DFT results

Formula & Space group & Method & Remark & Result \\
\hline
rhombohedral ordered In$_{0.5}$Al$_{0.5}$Sb & #160 & LDA & - & average volume per atom 31.0 Å³/atom \\
cubic CdNi$_4$Yb & #216 & r²SCAN & without LO-TO splitting & ω$_{max}$(Γ) 301 cm-1 \\
orthorhombic AgW$_3$ & #71 & HSE06 & - & calculated band gap 0.00 eV \\
Pt3SSe3Te2 & P3m1 & LDA & doubtful: it relaxed to a cell whose proportions differ from the given one's by over 8% & E$_f$ -0.39 eV per atom \\